Calculated properties

crystal	symmetry	theory	result	experiment
EuTe2	I4/mcm	r²SCAN+rVV10	density 6.99 g/cm³; energy above competing phases -22 meV/atom; cohesive energy 3.81 eV/atom; states at Fermi level 0.08 per eV per atom	-
TlK₂Cl₃	P4/mmm, no. 123	r²SCAN+rVV10	density 4.07 g/cm³; energy above competing phases 21 meV/atom; cohesive energy 3.26 eV/atom	-
Sc2O3	R-3c	r²SCAN+D4	density 3.95 g/cm³; energy above competing phases 36 meV/atom	Sc2O3 (cubic, Ia-3): density = 3.864 g/cm³ (298 K)
CaY2C6	I4/mmm	PBEsol	density 3.86 g/cm³; states at Fermi level 0.21 per eV per atom	-